First-principles data

Crystal  Space group  Case  experiment  Theory  Remark  Result
IrMn  #123  uniaxial strain ε = -3% along [110]  -  PBEsol  doubtful  net magnetic moment μ 0.5 μB/atom
HfSiO4  #216  -  HfSiO4 (amorphous): band gap = 6.0 eV  RPBE  -  calculated band gap 5.4 eV
Ba2CaWO6  I4/m  -1.5% biaxial strain in the (110) plane  -  r²SCAN  doubtful  electron effective mass m* 0.86 m_0
Cu2Al3  #164  -  -  LDA  -  density of states within about 0.2 eV of the Fermi energy 0.247 states/eV per atom